First-principles data

Compound; Space group; Case; Method; Remark; Result
(110)-oriented Al1 Co1 Ru1 Ti1 surface; F-43m; 6.3 Å slab; LDA; -; work function 4.75 eV
Hf1 Pd6 Sc1; P6_3/mmc; La incorporated on the Sc sublattice (La_Sc), sublattice concentration 1/4; HSE06; -; density of states within about 0.4 eV of the Fermi level 0.193 states/eV per atom
IrAu2Zn5; I4/mmm; (100) surface, 10.0 Å film; r2SCAN+SOC; doubtful: it includes the strain energy of another functional's geometry; surface energy 1.27 J/m2
Cd4 Se4 Te1 Zn1; Cm; neutral Te self-interstitial (Te_i), simulation box of 30 atoms; HLE17; -; "calculated widest gap near the Fermi level 1.130 eV; calculated gap between filled and empty levels 1.130 eV"
Fe9 Sc1 Ta2; C2/m; Nb incorporated on the Ta sublattice (Nb_Ta), sublattice concentration 1/6; GGA-PBEsol; -; "density of states within about 0.4 eV of the Fermi level 1.170 states/eV per atom; spin polarisation near the Fermi level -9.66 %; net spin moment of the cell 33.41 μB; largest spin moment on one atom 1.751 μB"
(110)-oriented Au1 Ba2 La1 surface; P4mm; 8.3 Å slab; r²SCAN; -; "mean distance to the nearest neighbour 3.403 Å; distance between the film's outermost nuclei 6.619 Å; shortest distance between two atoms 3.005 Å"
B2 VRu; Pm-3m; Cr incorporated on the vanadium sublattice (Cr_V), sublattice concentration 1/16; r²SCAN; -; largest spin moment on one atom 3.143 μB
RbKAuP; Ama2; neutral Au-on-K antisite, 32-atom cell, from the pure elements; GGA-PBEsol; -; formation energy 0.70 eV
(110)-oriented C1 Ge1 Si1 surface; I4_1md; 5.9 Å slab; r²SCAN; -; "mean distance to the nearest neighbour 1.876 Å; distance between the film's outermost nuclei 5.006 Å; shortest distance between two atoms 1.760 Å"
(111)-oriented L12 Co3Pd surface; -; 4.1 Å slab; r²SCAN; -; work function 4.86 eV
Sb4 Te3; R-3m; Cr incorporated on the Sb sublattice (Cr_Sb) (3-fold site), sublattice concentration 1/16; PBE0; doubtful; "calculated widest gap near the Fermi level 0.482 eV; calculated gap between filled and empty levels 0.482 eV"
Y3Zn2Al7; R-3m; neutral Al-on-Zn antisite, 48-atom cell, from the pure elements; PET-OMAD-S (machine-learned potential); -; formation energy 0.38 eV
(100)-oriented Ag1 Al1 Zr1 surface; Cmcm; 9.3 Å slab; r²SCAN; -; density of states within about 0.2 eV of the Fermi level 0.507 states/eV per atom
Ag2SiTe3; Imm2; (010) surface, 6.5 Å film; HSEsol+SOC; -; ionization energy 4.96 eV
I4 Li2 Mg1; Cmmm; neutral I vacancy defect (Vac_I) (5-fold site), simulation box of 42 atoms; GGA-PBEsol; -; "calculated widest gap near the Fermi level 2.438 eV; calculated gap between filled and empty levels 0.599 eV"
(100)-oriented Bi1 K1 O2 surface; C2/c; 6.4 Å slab; HSE06; -; ionization energy 5.56 eV